Calculated properties

## otherwise clean GaAs(111)A-2×2, reaction AsH2C(CH3)3(g) + CH3* → AsHC(CH3)3* + CH4(g) (exchange with a surface group; the molecule's H atom bonds to the surface group's C atom, and the rest of the molecule stays on the surface) at a surface Ga atom, a neighbouring As bears H, 1.66 nm² cell
transition-state theory on r²SCAN+rVV10 results
remark: not checked against measurements
log10(k/s⁻¹) from the adsorbed state at 400 °C: 4.6
log10(k/s⁻¹) from the adsorbed state at 550 °C: 6.0
log10(k/s⁻¹) from the adsorbed state at 700 °C: 7.0

## gaseous i-Si4H10, name: isotetrasilane
G0W0@ωB97X-D3(BJ)//ωB97X-D3(BJ) results
negative of the energy of occupied level 7 relative to vacuum, counted from the highest, degenerate levels grouped: 17.9 eV
negative of the energy of occupied level 8 relative to vacuum, counted from the highest, degenerate levels grouped: 19.1 eV

## N2 O1 Si2 [Cmc2₁], fluorine incorporated on the oxygen sublattice neighboring aluminum incorporated on the silicon sublattice, charge 0, atom: Al with 3 N at 1.79 to 1.80 Å and 1 F at 1.83 Å, part of the defect
HSE06 ΔSCF on r²SCAN geometries results
remark: such values missed their lab check, which had only other elements
Al 2p core-level shift with respect to Al_Si in the -1 charge state: 1.63 eV

## wurtzite Al₀.₇₅Sc₀.₂₅N:Hf with 6.25% cation-site substitution and 2.08% of cation sites vacant for charge compensation, biaxially strained (-1%) (0001) film, single Al₃₂Sc₁₂Hf₃N₄₈ SQS, coherent polarization reversal through the layered hexagonal phase
HSE06 on r²SCAN+rVV10 geometries results
calculated band gap (at the transition state): 2.75 eV

## polar orthorhombic HfO₂ [Pca2₁], strontium incorporated on the hafnium sublattice neighboring fluorine incorporated on the oxygen sublattice, charge 0, spin 1/2, on the O site with 3 Hf at a mean 2.10 Å, about C1 symmetry, nucleus: Hf with 7 O at 2.02 to 2.27 Å, 2.08 Å from the atom with the most spin
r²SCAN on HSE06 geometries results
remark: this charge is never the stable one; the electron may be partly the host's own; the isotropic part lacks core polarization
isotropic component of the ¹⁷⁷Hf hyperfine tensor: -23.0 MHz
¹⁷⁷Hf anisotropic hyperfine parameter b (A∥ = a + 2b): -0.76 MHz

## CH₂OH adsorbed on CH₂CHCH₂-precovered Ir(211) with 1.8 CH₂CHCH₂ per nm², supercell area of 1.09 nm²
rev-vdW-DF2 results
remark: this method missed its lab check on clean surfaces
ΔE_f (vs. CH₄(g), H₂O(g), H₂(g)): 0.40 eV

## Ru2Al3 [I4/mmm], Sn on Al's site, the lowest of the inequivalent sites, rich limits set by the pure elements or spontaneous vacancies, ignoring other compounds
r2SCAN results
remark: not checked against measurements
Sn impurity formation energy in the Ru-rich limit, referenced to bulk Sn: -0.11 eV
Sn impurity formation energy in the Al-rich limit, referenced to bulk Sn: 1.16 eV

## N1 Ta1 [P6̄m2], phosphorus interstitial migration, kick-out configuration with P in place of N at the energy minimum, transport in the fastest direction, lying within the (001) plane
r²SCAN + harmonic transition-state theory results
remark: not checked against measurements; the small cell strains the interstitial, raising its energy; the small cell strains the saddle, raising its energy; a lower path may have been missed; most of the impurity would be trapped at vacancies, so a measured diffusivity would be lower
log₁₀[D(100 °C)/(m² s⁻¹)]: -58.6
log₁₀[D(400 °C)/(m² s⁻¹)]: -35.3
log₁₀[D(800 °C)/(m² s⁻¹)]: -24.6
apparent activation energy of the diffusion coefficient at 400 °C: 3.85 eV
log₁₀ of the diffusivity prefactor in m²/s at 400 °C: -6.5

## monolayer In₂S₂Se in the α-In₂Se₃ structure with atomic sequence S–In–S–In–Se from bottom to top, fixed-cell uniform reversal beginning at 4-fold metal down, 6-fold up, s measured as path length over all atoms, polar form with bottom 4-fold metal
r²SCAN+rVV10 results
remark: not checked against measurements
E(s) − E(0) at s = 4.89 Å: -1.0 meV per 5-atom cell

## solid Ti(C4H10Se)2Cl4 (C4H10Se has SMILES CC[Se]CC), P21/c molecular crystal with 4 formula units in the primitive unit cell
rev-vdW-DF2 results
remark: this method missed its lab check on differences between like compounds; this functional's sublimation energies depend on the pseudopotentials
ΔH_subl at T = 298 K: 132.8 kJ/mol

## bare Ru(0001) surface, band of the rock of CH3 bonded to C (mixed with the C-C stretch of CH3 bonded to C; the 3rd highest in wavenumber of 5 such; 4 modes per cell) at the reacting site after the step SiH3(NiPr2) → SiH3* + NiPr2*, 1.0 nm² surface cell
r²SCAN+rVV10 results
remark: not checked against measurements; the product may have lower forms
infrared band strength per cell for out-of-plane polarisation: 2.0 km/mol

## amorphous Si₃N₄ with 4.3 NH₂/nm² and 4.3 NH/nm², band of the symmetric N-H stretch of hydrogen-bonded NH2 bonded to Si (one mode per cell) at the reacting site before the step N-H* + Hf(NMe2)4 → N-Hf(NMe2)3* + HNMe2, 1.2 nm² surface cell
rev-vdW-DF2 results
remark: not checked against measurements; one small patch, and a learned potential made the glass
infrared band strength per cell for out-of-plane polarisation: 2.0 km/mol

## splitting of the Ge-Ge bond by aqueous F⁻ in the Ge(GeH₃)(OH)₂-GeH₃ cluster representing germanium, explicit solvation by 2 further H2O, 1 mol dm⁻³ etchant, by an associative mechanism
PBE0-D3(BJ)/SMD//B3LYP-D4 results
remark: this method missed its lab check
product-complex free energy at 25 °C, referenced to the free reactants: 23.8 kJ/mol

## zircon (ZrSiO₄), hydrogen at an interstitial site neighboring an oxygen monovacancy, charge -2, spin 1/2, about C1 symmetry, nucleus: O with 1 Si at 1.62 Å and 2 Zr at 2.19 to 2.21 Å, 3.71 Å from the atom with the most spin
HSE06 results
p-orbital spin population in the atom's PAW sphere: 0.007 electrons

## ZnS (wurtzite), Mg content 33.3% of cation sites, unstressed, one Zn₃₂Mg₁₆S₄₈ SQS, uniform polarity inversion across the flat-layer hexagonal state
HSE06 on r²SCAN+rVV10 geometries results
remark: not checked against measurements
polarisation switching barrier: 251.0 meV per formula unit

## amorphous Ga-Zn oxide (Ga:Zn = 1:2), O atom (bonded to 4 Zn; 2.84 Å from the defect) at an O vacancy (charge +2; the missing O was bonded to 2 Ga and 2 Zn; nearest metals Zn at 2.1 Å, Ga at 2.5 Å, Ga at 2.6 Å, Ga at 2.6 Å and Zn at 2.7 Å)
HSE06 on r²SCAN geometries results
remark: such values missed their lab check; a learned potential made the glass
¹⁷O quadrupole coupling constant (C_Q): 2.66 MHz

## alpha-quartz SiO₂ [P3₂21], tin incorporated on the silicon sublattice neighboring germanium incorporated on the silicon sublattice, charge -1, spin 1/2, about C1 symmetry, nucleus: Ge with 4 O at 1.71 to 1.75 Å, part of the defect, 3.0 Å from the atom with the most spin
PBEsol on HSE06 geometries results
remark: a lower, rearranged state exists
C_Q(⁷³Ge): 35.9 MHz
net spin within the atom's Voronoi cell: 0.019 electrons

## aqueous conversion of [Zn(CH2N5)2(OH)(H2O)]⁻ (distorted tetrahedral, singlet, ligand bound by 2 ring N) to [Zn(CH2N5)2(OH)]⁻ (trigonal planar, singlet, ligand bound by 2 ring N), balanced by liquid water; ligand, in any protonation state: 5-aminotetrazolate
PBE0-D3(BJ)/SMD//B3LYP-D4 with no outer waters results
remark: not checked against measurements
standard Gibbs free energy change at 25 °C: 13.1 kJ/mol

## adsorbate-free In₂O₃(111) in the bixbyite structure, N atom (bonded to 2 C and Hf, and to In of the surface; one of 2 alike) of intact adsorbed HfCp(NMe2)3, surface concentration Γ = 0.56 nm⁻²
HSE06 ΔSCF on r²SCAN+rVV10 geometries results
remark: not checked against measurements; at best metastable, as a reacted form is lower
N 1s binding-energy shift relative to gas-phase HfCp(NMe2)3 (N bonded to 2 C and Hf), averaged over 3 atoms of this kind: 0.90 eV

## W [Pm3̄n], beryllium interstitial migration
r2SCAN results
remark: not checked against measurements
transition-state solution energy of Be, highest saddle, vs. elemental bulk Be: 4.00 eV

## Hf(CH3O)(MeCp)2(CH2) adsorbed on Hf/N-terminated HfN(100)
rev-vdW-DF2 results
net atoms-in-molecules (AIM) charge of the adsorbate: -0.82 e
work function change upon adsorption at one adsorbate per 1.54 nm²: -0.45 eV
highest adsorbate normal-mode frequency (harmonic approximation): 3173 cm^-1

## amorphous In-Ga-Zn oxide (In:Ga:Zn = 1:3:2), Zn atom (bonded to 4 O and 1 H; to 4 O without the defect; 1.78 Å from the defect) at interstitial H (charge -1; as H on metal; nearest metals Ga at 1.6 Å, Zn at 1.8 Å, Ga at 3.1 Å, In at 3.2 Å and Ga at 3.3 Å)
r2SCAN results
remark: not checked against measurements; a learned potential made the glass; usually not the lowest form at this charge; without the cell's charged background, about 0.2 eV higher per unit of positive charge; with the core hole its sign may differ
Zn 1s XPS binding energy shift (initial-state approximation) referenced to the mean of all Zn sites in the defect-free film: 0.27 eV
Zn 1s binding energy shift in the initial-state approximation, relative to the same atom without the defect: 0.38 eV

## the reaction ZrBr4* + SiH3* → ZrBr3* + SiH3Br* on Si-terminated ZrSi2(021) (axes c < a < b)
r²SCAN+rVV10//rev-vdW-DF2 results
remark: the same calculation in rev-vdW-DF2 missed its lab check; the saddle is only one stage's, and another may be higher; a lower path, on which other bonds change too, may exist; the barrier may be too low, as DFT didn't follow the whole path; DFT didn't follow the whole path
activation energy relative to the separately adsorbed reactants: 1.66 eV

## pristine Cu(100), ordered monolayer of the thiol C11H22S (R-SH → RS* + ½ H2, R = undec-10-enyl), coverage 4.51 molecules nm⁻², 2 per surface cell
r²SCAN+rVV10 on rev-vdW-DF2 geometries results
remark: not checked against measurements
work function Φ of the uncoated substrate: 4.65 eV